DFT results

1. Nb4CP3 (space group P3m1), S substituting for P (site 3 of 6), 16.7% S: PBEsol electronic density of states near the Fermi level (within about 0.4 eV) 0.503 states/eV per atom